Calculated properties

Calculations on As$_5$Ge$_7$KNi$_8$Sr$_5$Zn$_4$ (space group P4mm, No. 99) with r2SCAN meta-GGA yield a K$_0$ of 52 GPa. With r2SCAN meta-GGA, we obtain for CNTaW (space group Pmm2, No. 25) a K$_0$ of 380 GPa. With r2SCAN+rVV10, we obtain for Cl$_2$F$_3$HOSn$_2$ (space group P1, No. 1) a K$_0$ of 26 GPa. With r2SCAN meta-GGA, we obtain for NbO$_6$Ru$_2$ (space group Pmmn, No. 59) a K$_0$ of 234 GPa. Calculations on NdTa26C27 (space group Fm-3m) with r2SCAN meta-GGA yield a K$_0$ of 325 GPa. Calculations on Li$_5$Se$_{12}$Ta$_6$ (space group P31m, No. 157) with r2SCAN meta-GGA yield a K$_0$ of 65 GPa. With r2SCAN+U, we obtain for FeGeLiO$_4$ (space group Pnma, No. 62) a K$_0$ of 118 GPa. With r2SCAN meta-GGA, we obtain for BeCo$_2$Ti (space group Fm-3m, No. 225) a K$_0$ of 209 GPa. With DFT (PBEsol), we obtain for NaNd2Co2Si2 (space group I4/mmm) a K$_0$ of 38 GPa. Calculations on Al$_2$Be$_2$C$_7$Zr$_4$ (space group P-3m1, No. 164) with r2SCAN meta-GGA yield a K$_0$ of 194 GPa. Calculations on CdFePd$_6$Pt$_4$ (space group P4/mmm, No. 123) with r2SCAN meta-GGA yield a K$_0$ of 197 GPa. With r2SCAN meta-GGA, we obtain for Fe$_2$Ga (space group P6$_2$22, No. 180) a K$_0$ of 157 GPa. With DFT (PBEsol), we obtain for Au$_3$N$_8$PdRe$_4$ (space group P6$_3$/mmc, No. 194) a K$_0$ of 285 GPa. With r2SCAN+U, we obtain for tapiolite-(Mn) (MnO$_6$Ta$_2$) a K$_0$ of 196 GPa. Calculations on Ir3Pt5P3 (space group I41md) with DFT (PBEsol) yield a K$_0$ of 269 GPa. With DFT (PBEsol), we obtain for Ge$_2$Rh$_2$Yb (space group P4/nmm, No. 129) a K$_0$ of 141 GPa. Calculations on C$_2$TiV$_2$ (space group R-3m, No. 166) with r2SCAN meta-GGA yield a K$_0$ of 237 GPa. With r2SCAN+rVV10, we obtain for ordered RhIn$_{0.5}$Al$_{0.5}$ (space group Fm-3m, No. 225) a K$_0$ of 198 GPa. Calculations on F$_2$Lu$_2$N$_6$Y$_5$ (space group R-3m, No. 166) with r2SCAN+rVV10 yield a K$_0$ of 143 GPa. Calculations on Al$_2$MgN$_6$Ta$_2$W (space group Cmcm, No. 63) with r2SCAN meta-GGA yield a K$_0$ of 307 GPa. Calculations on TaNbSi2Sb2 (space group P4mm) with r2SCAN meta-GGA yield a K$_0$ of 145 GPa. Calculations on Bi$_6$O$_{20}$P$_4$Sr (space group P-1, No. 2) with r2SCAN meta-GGA yield a K$_0$ of 68 GPa. Calculations on Ir$_3$O$_{14}$Pb$_4$Pt (space group C2/m, No. 12) with r2SCAN meta-GGA yield a K$_0$ of 155 GPa. With r2SCAN+rVV10, we obtain for Br$_3$La$_3$N (space group I4$_1$32, No. 214) a K$_0$ of 55 GPa.